Calculated properties

Task: estimate the r2SCAN result for a neutral Mg-on-Pt antisite (site 3 of 5) in Mg3Pt12Ag [P4/mmm] (32-atom cell, from the pure elements).
Answer: E_f -0.8 eV

Task: estimate the vdW-DF-C09 result for a neutral Va_Nb center (site 4 of 4) in Nb₂TaP₃ [Cm] (48 atoms per supercell, pure elements as reference) (remark: doubtful: it includes the strain energy of another functional's geometry).
Answer: E_f 4.8 eV

Q: What does MACE-MPA-0 (machine-learned potential) give for a neutral Va_Se center (site 2 of 3) in ZnY₆Se₅ [C2/m] (36 atoms per supercell, pure elements as reference)?
A: The E_f is 4.1 eV.

Q: What does HSE06 give for a neutral Va_As center (site 1 of 2) in AlGa₆P₅As₂ [Cm] (42 atoms per supercell, pure elements as reference)?
A: The E_f is 3.8 eV.